α-CdCrO4 | r2SCAN | √⟨u_a²⟩ of O at 298 K 0.116 Å | √⟨u_b²⟩ of O at 298 K 0.124 Å | √⟨u_c²⟩ of O at 298 K 0.121 Å
LaO6PtSb (P312) | r2SCAN | √⟨u_c²⟩ of O at 298 K 0.091 Å | O RMS displacement ⊥ c at 298 K 0.083 Å
Cl3CuK2 (Pnma) | r²SCAN+rVV10 | √⟨u_a²⟩ of K at 298 K 0.144 Å | √⟨u_b²⟩ of K at 298 K 0.144 Å | √⟨u_c²⟩ of K at 298 K 0.144 Å | √⟨u_a²⟩ of Cu at 298 K 0.156 Å | √⟨u_b²⟩ of Cu at 298 K 0.166 Å | √⟨u_c²⟩ of Cu at 298 K 0.159 Å
LiNdGeO4 (Pbcn) | r2SCAN | √⟨u_a²⟩ of Ge at 298 K 0.056 Å | √⟨u_b²⟩ of Ge at 298 K 0.065 Å | √⟨u_c²⟩ of Ge at 298 K 0.064 Å | √⟨u_a²⟩ of O at 298 K 0.081 Å | √⟨u_b²⟩ of O at 298 K 0.086 Å | √⟨u_c²⟩ of O at 298 K 0.080 Å
Sr4Hf3SnO12 (P-1) | r2SCAN | √⟨u_a²⟩ of Sn at 298 K 0.052 Å | √⟨u_b²⟩ of Sn at 298 K 0.052 Å | √⟨u_c²⟩ of Sn at 298 K 0.052 Å | √⟨u_a²⟩ of O at 298 K 0.084 Å | √⟨u_b²⟩ of O at 298 K 0.090 Å | √⟨u_c²⟩ of O at 298 K 0.087 Å
MnSbSe4 (C2/m) | r²SCAN+rVV10 | √⟨u_a²⟩ of Mn at 298 K 0.110 Å | √⟨u_b²⟩ of Mn at 298 K 0.088 Å | √⟨u_c²⟩ of Mn at 298 K 0.084 Å | √⟨u_a²⟩ of Sb at 298 K 0.132 Å | √⟨u_b²⟩ of Sb at 298 K 0.086 Å | √⟨u_c²⟩ of Sb at 298 K 0.090 Å
BBrMg2N2 (C2/c) | r2SCAN | √⟨u_a²⟩ of N at 298 K 0.082 Å | √⟨u_b²⟩ of N at 298 K 0.088 Å | √⟨u_c²⟩ of N at 298 K 0.096 Å | √⟨u_a²⟩ of Br at 298 K 0.102 Å | √⟨u_b²⟩ of Br at 298 K 0.099 Å | √⟨u_c²⟩ of Br at 298 K 0.145 Å
CuMn2O8P2 (P-1) | r²SCAN+U | √⟨u_a²⟩ of Cu at 298 K 0.073 Å | √⟨u_b²⟩ of Cu at 298 K 0.084 Å | √⟨u_c²⟩ of Cu at 298 K 0.098 Å | √⟨u_a²⟩ of Mn at 298 K 0.104 Å | √⟨u_b²⟩ of Mn at 298 K 0.089 Å | √⟨u_c²⟩ of Mn at 298 K 0.083 Å
stannite CdCu2GeTe4 | r²SCAN+rVV10 | √⟨u_c²⟩ of Te at 298 K 0.110 Å | Te RMS displacement ⊥ c at 298 K 0.110 Å
BaO8SiV2 (P-3) | r2SCAN | √⟨u_c²⟩ of Ba at 298 K 0.082 Å | Ba RMS displacement ⊥ c at 298 K 0.114 Å | √⟨u_c²⟩ of V at 298 K 0.075 Å | V RMS displacement ⊥ c at 298 K 0.069 Å | √⟨u_c²⟩ of Si at 298 K 0.081 Å | Si RMS displacement ⊥ c at 298 K 0.067 Å
FeBO3 (Pnma) | r²SCAN+U | √⟨u_a²⟩ of Fe at 298 K 0.064 Å | √⟨u_b²⟩ of Fe at 298 K 0.063 Å | √⟨u_c²⟩ of Fe at 298 K 0.066 Å | √⟨u_a²⟩ of B at 298 K 0.072 Å | √⟨u_b²⟩ of B at 298 K 0.063 Å | √⟨u_c²⟩ of B at 298 K 0.063 Å
ordered Cd0.5Zn0.5S (Pna2_1) | r2SCAN | √⟨u_a²⟩ of S at 298 K 0.103 Å | √⟨u_b²⟩ of S at 298 K 0.102 Å | √⟨u_c²⟩ of S at 298 K 0.103 Å
KOH·H2O (P21/c) | r2SCAN | √⟨u_a²⟩ of K at 298 K 0.150 Å | √⟨u_b²⟩ of K at 298 K 0.149 Å | √⟨u_c²⟩ of K at 298 K 0.150 Å | √⟨u_a²⟩ of O at 298 K 0.154 Å | √⟨u_b²⟩ of O at 298 K 0.163 Å | √⟨u_c²⟩ of O at 298 K 0.156 Å
IO9PrV2 (Pbcm) | r2SCAN | √⟨u_a²⟩ of Pr at 298 K 0.078 Å | √⟨u_b²⟩ of Pr at 298 K 0.078 Å | √⟨u_c²⟩ of Pr at 298 K 0.073 Å | √⟨u_a²⟩ of V at 298 K 0.073 Å | √⟨u_b²⟩ of V at 298 K 0.077 Å | √⟨u_c²⟩ of V at 298 K 0.071 Å
Al4Ga2O9 (P-3c1) | r2SCAN | √⟨u_c²⟩ of Ga at 298 K 0.057 Å | Ga RMS displacement ⊥ c at 298 K 0.054 Å | √⟨u_c²⟩ of Al at 298 K 0.057 Å | Al RMS displacement ⊥ c at 298 K 0.055 Å | √⟨u_c²⟩ of O at 298 K 0.062 Å | O RMS displacement ⊥ c at 298 K 0.058 Å
MgNaSb (P4/nmm) | r²SCAN+rVV10 | √⟨u_c²⟩ of Na at 298 K 0.144 Å | Na RMS displacement ⊥ c at 298 K 0.191 Å | √⟨u_c²⟩ of Mg at 298 K 0.130 Å | Mg RMS displacement ⊥ c at 298 K 0.109 Å | √⟨u_c²⟩ of Sb at 298 K 0.111 Å | Sb RMS displacement ⊥ c at 298 K 0.108 Å